{"formula": "In3Ga4As7", "sg": "R3, rhombohedral", "case": "neutral Vac_{As} (site 1 of 3), 28-atom cell", "xc": "DFT (PBEsol)", "calculated widest gap in the density of states around EF [eV]": 0.404, "calculated electronic gap between occupied and empty levels [eV]": 0.000}
{"formula": "ZrTi2InB", "sg": "P2/m", "case": "Hf substituting for Zr, 1 in 6", "xc": "r2SCAN meta-GGA", "substitution energy E_sub [eV]": 0.05}
{"formula": "YSc2In3N6", "sg": "Pmmm, orthorhombic", "case": "C_{N} (next to 2 In and 4 Sc), 1 in 12", "xc": "HSE06 hybrid DFT", "calculated widest gap in the density of states around EF [eV]": 0.676, "calculated electronic gap between occupied and empty levels [eV]": 0.000}
{"formula": "MgCd2Se3", "sg": "C2/m, monoclinic", "xc": "SevenNet-0+D3(BJ) (machine-learned potential)", "heat of formation [eV per atom]": -0.76}
{"formula": "Li2CdSiSe4", "sg": "I-42m, tetragonal", "xc": "DFT-LDA", "bulk modulus B0 [GPa]": 43}
{"formula": "Y6BiSe5", "sg": "C2/m, monoclinic", "case": "neutral B_{i}, 36-atom cell, from the pure elements", "xc": "mBEEF", "remark": "doubtful: it includes the strain energy of another functional's geometry", "E_f [eV]": 2.48}
{"formula": "titanium disulphide (TiS2)", "sg": "I4_1/amd, tetragonal", "case": "Ga_{Ti}, 1 in 8", "xc": "r2SCAN meta-GGA", "a [Å]": 6.946, "c lattice constant [Å]": 9.833, "average distance from the dopant site to its 6 nearest neighbors [Å]": 2.460, "ΔV/V (per-atom volumes) [%]": 0.467}
{"formula": "CaAgAl6", "sg": "P4/mmm, tetragonal", "case": "neutral Vac_{Ca}, 32-atom cell", "xc": "DFT (PBEsol)", "average DOS within approximately ±0.4 eV of the Fermi level [states/eV per atom]": 0.290}
{"formula": "Sr2Pd4Zn3Al", "sg": "P-4m2, tetragonal", "case": "Tl_{Al}, 1 in 4", "xc": "DFT (PBEsol)", "substitution energy E_sub [eV]": 0.87}
{"formula": "ScAgZrSe4", "sg": "Imma, orthorhombic", "case": "Lu_{Sc}, 1 in 4", "xc": "DFT (PBEsol)", "calculated electronic gap between occupied and empty levels [eV]": 0.018}
{"formula": "GaAlBi2", "sg": "R3m, rhombohedral", "case": "(11-20)-oriented surface, 4.5 Å film", "xc": "N12", "ionization potential (IP) [eV]": 4.17}
{"formula": "In2TiO3", "sg": "Pnma", "case": "(100) surface, 12.0 Å film", "xc": "vdW-DF-cx", "ionization potential (IP) [eV]": 4.32}
{"formula": "Ta7NbC8", "sg": "P2/m", "xc": "r2SCAN+SOC", "average DOS within approximately ±0.4 eV of the Fermi level [states/eV per atom]": 0.296}
{"formula": "CaCu3PdZn2", "sg": "Fmm2, orthorhombic", "xc": "PET-OMAD-S (machine-learned potential)", "heat of formation [eV per atom]": -0.25}
{"formula": "PbCd3SSe3", "sg": "Pmm2", "xc": "DFT (PBEsol)", "V/N [Å^3/atom]": 29.6}
{"formula": "TaNb2C3", "sg": "P4/nmm, tetragonal", "case": "(100)-oriented surface, 9.4 Å film", "xc": "DFT (PBEsol)", "surface energy [J m-2]": 3.42}
{"formula": "TaSnSe2", "sg": "P-6m2", "case": "(11-20) surface, 6.8 Å film", "xc": "r2SCAN meta-GGA", "mean nearest-neighbour (NN) spacing [Å]": 2.628, "height difference between the highest and lowest nuclei in the film [Å]": 5.463, "minimum atomic pair distance r_min [Å]": 2.478}
{"formula": "Y3Si", "sg": "Pnma, orthorhombic", "case": "neutral Vac_{Y} (14-fold site), 32-atom cell, Y-rich", "xc": "r2SCAN+rVV10", "remark": "doubtful: it includes the strain energy of another functional's geometry", "E_f [eV]": 2.87}
{"formula": "ZrNb3N4", "sg": "P-6m2, hexagonal", "xc": "SevenNet-0 (machine-learned potential)", "lowest zone-centre optic mode frequency (negative when imaginary) [cm^-1]": 99.60}
{"formula": "Sr2MgZn", "sg": "Fm-3m", "xc": "TM", "remark": "doubtful: it includes the strain energy of another functional's geometry", "heat of formation [eV per atom]": -0.01}
{"formula": "LaCoC", "sg": "P2_1/c, monoclinic", "case": "(010)-oriented surface, 9.3 Å film", "xc": "PET-OMat-S (machine-learned potential)", "surface energy [J m-2]": 1.09}
{"formula": "BeCdSe2", "sg": "Pmn2_1, orthorhombic", "case": "(100)-oriented surface, 11.7 Å film", "xc": "DFT (PBEsol)", "surface energy [J m-2]": 0.34}
{"formula": "InAlO2", "sg": "R-3m", "case": "Ti substituting for Al, 1 in 7", "xc": "revTPSS", "remark": "doubtful: it includes the strain energy of another functional's geometry", "substitution energy E_sub [eV]": 0.31}
{"formula": "AgCrTe2", "sg": "R-3m", "case": "(11-20) surface, 5.9 Å film", "xc": "r2SCAN meta-GGA", "mean nearest-neighbour (NN) spacing [Å]": 2.645, "height difference between the highest and lowest nuclei in the film [Å]": 4.012, "minimum atomic pair distance r_min [Å]": 2.564}